Rb2LiYF6 (Fm-3m) / r²SCAN / magnetization M 0.00 μ_B/atom
P4Te3Se3 (Cm) / r²SCAN+rVV10 / E_f 0.11 eV atom⁻¹